Formula	Symmetry	System	Functional	Remark	Result
InGaAl2S6	R3	Cd substituting for Al (site 1 of 2), 1 in 6	DFT (PBEsol)	doubtful: the moment doesn't fit the electron count, so bands are partly filled on this k-mesh	net spin magnetic moment per cell 0.719 μ_B; largest local magnetic moment (spin contribution) 0.047 μ_B
Ba4Ta2O9	P6_3/m	P_O defect (4-fold site), 1 in 18	r²SCAN+rVV10	-	net spin magnetic moment per cell 1 μ_B
Pd3Ag2Sn	Cmmm	(010)-oriented surface, 18.4 Å film	vdW-DF	-	work function φ 4.33 eV
LiBa2ReN4	P2_1/m	Tc_Re defect, 1 in 4	SevenNet-0+D3(BJ) (machine-learned potential)	-	energy of substitution 0.69 eV
Ti6Ru7Al16	Fm-3m	neutral Al vacancy (13-fold site), 29-atom cell, from the pure elements	rev-vdW-DF2	doubtful: it includes the strain energy of another functional's geometry	ΔE_f 2.38 eV
InClBr2	P1	I substituting for Cl (site 2 of 2), 1 in 8	MACE-MPA-0+D3(BJ) (machine-learned potential)	-	energy of substitution 0.68 eV
MnPd4Al5	P4/mmm	(101)-oriented surface, 11.8 Å film	DFT (PBEsol)	-	surface formation energy 2.04 J m-2
LaFeAl11	P-1	neutral Al vacancy (next to 10 Al), 26-atom cell, from the pure elements	PET-OMat-S (machine-learned potential)	-	ΔE_f 0.35 eV
TiV3C2Ge2	P3m1	Ge_V (q = 0) defect (site 2 of 3), 32-atom cell	vdW-DF3-opt1	-	N(E) within ~0.4 eV of E_F 0.618 states/eV per atom
InGaPAs	P-4m2	P_As (q = 0) defect, 32-atom cell, from the pure elements	PET-OMat-S (machine-learned potential)	-	ΔE_f -0.08 eV
MoZn3	Pm-3m	(111)-oriented surface, 8.8 Å film	r2SCAN meta-GGA	-	N(E) within ~0.2 eV of E_F 0.585 states/eV per atom
Ca6Cu6AsP3Sb2	P-6	-	PET-OMAD-S (machine-learned potential)	-	v_t (polycrystal) 3.010 km s⁻¹; Debye temperature (elastic) 376.2 K
ScTiPd2	P4/mmm	(110)-oriented surface, 6.7 Å film	DFT (PBEsol)	-	N(E) within ~0.2 eV of E_F 0.924 states/eV per atom
In7P4As3	Cm	-	PET-MAD-S 1.6 (machine-learned potential)	-	K_0 61 GPa
Sn3SeTe2	P-3m1	(11-20)-oriented surface, 4.4 Å film	DFT (PBEsol)	-	electron affinity 3.74 eV
Sc5SnBi4	I4/m	-	DFT (PBEsol)	-	K_0 65 GPa
NbSi2C3	Cm	B substituting for C (next to 2 Nb and 2 Si), 1 in 15	r2SCAN meta-GGA	-	N(E) within ~0.4 eV of E_F 0.274 states/eV per atom
Ir2Si	Fm-3m	-	PET-OMAD-S (machine-learned potential)	-	K_0 268 GPa
Ba2RhNi	R3m	-	HISS	-	theoretical electronic band gap 0.00 eV
TaW2SnS8	Cm	two-dimensional crystal, 2 layers	optB86b-vdW	-	N(E) within ~0.2 eV of E_F 0.335 states/eV per atom
Na2UI6	R-3	sheet, 1 layer	rVV10	-	VBM depth below vacuum 5.59 eV
Ag4Al	I4/m	-	EAM (force field)	-	lowest Γ-point phonon frequency excluding acoustic modes (imaginary reported as negative) 100.8 cm⁻¹
Mn2FeGa	-	(110) surface slab, about 8 Å thick, with Sn for the outermost Ga	DFT (PBEsol)	doubtful: the cells may be in different spin or electronic states, so their differences needn't come from the stated change	N(E) within ~0.2 eV of E_F 0.859 states/eV per atom; spin polarization ratio near the Fermi energy 3.37 %; largest local magnetic moment (spin contribution) 2.781 μ_B
W2MoReS8	Imm2	Bi substituting for W, 1 in 4	r2SCAN meta-GGA	-	N(E) within ~0.4 eV of E_F 0.365 states/eV per atom